Ti₂PdIrSiGe (space group P2₁), 2/2 superlattice
functional: r2SCAN
formation enthalpy: -0.9 eV per atom

Zn4S2TeSe (space group I-4), 1 + 1 superlattice
functional: Stillinger-Weber (force field)
compression modulus: 82 GPa